Q: What does r²SCAN+rVV10 give for the reaction Si-O + HBr → Si-Br + H-O of one molecule with one Si-O bond in OH-containing amorphous SiO$_{2}$ (OH/Si molar ratio 1/6, cell composition Si$_{36}$O$_{75}$H$_{6}$) (one 1.61-Å bond, selected as giving a low product energy, whose attacked Si carries 4 O and whose leaving O carries 2 Si set at 141° to the bond, before the molecule is present) (remark: the glass is a bond-switching model)?
A: The net charge on the attacked Si by Bader partitioning is 3.27 e and the AIM charge on the departing oxygen atom is -1.64 e.

Q: What does r²SCAN+rVV10 give for the reaction Si-Si + CH3OH → Si-OCH3 + H-Si of one molecule with one Si-Si bond in amorphous Si$_{40}$C$_{44}$H$_{60}$ (SiC:H, [H] = 42 at.%) (in the reacted configuration of a chosen 2.47 Å Si–Si bond whose attacked Si is bonded to 3 C and 1 Si and whose leaving Si is bonded to 3 C and 1 Si at 94°, 119° and 126° to it) (remark: the glass is a bond-switching model)?
A: The net charge on the attacked Si by Bader partitioning is 2.85 e, the AIM charge on the departing silicon atom is 2.74 e, the Bader effective charge of the O atom originating from the molecule is -1.44 e and the Bader charge on the transferred H atom is -0.65 e.

Q: What does r²SCAN+rVV10 give for the reaction Si-O + H2O → Si-OH + H-O of one molecule with one Si-O bond in TiSi$_{2}$O$_{6}$ glass (prior to reaction, with the molecule alongside one representative 1.61 Å bond between the attacked Si, bound to 4 O, and the leaving O, bridging 1 Si and 1 Ti at 139°) (remark: a learned potential made the glass; other bonds change too)?
A: The net charge on the attacked Si by Bader partitioning is 3.27 e, the AIM charge on the departing oxygen atom is -1.39 e, the Bader effective charge of the O atom originating from the molecule is -1.24 e and the Bader charge on the transferred H atom is 0.63 e.

Task: estimate the r²SCAN+rVV10 result for the reaction Si-O + NH3 → Si-NH2 + H-O of one molecule with one Si-O bond in SiOₓ glass (x = 1.5, simulated as Si$_{44}$O$_{66}$) (at one 1.62 Å bond picked as typical, with the attacked Si bonded to 3 O and 1 Si, and the leaving O to 2 Si at an angle of 150° to the bond, in the product) (remark: the glass is a bond-switching model; other bonds change too).
Answer: net charge on the attacked Si by Bader partitioning 2.17 e, AIM charge on the departing oxygen atom -1.42 e, Bader effective charge of the N atom originating from the molecule -1.67 e and Bader charge on the transferred H atom 0.62 e